Calculated properties

Heusler InZrNi2
functional: DFT (r2SCAN)
permittivity at 633 nm (ε1): 0.86
permittivity at 633 nm (ε2): 15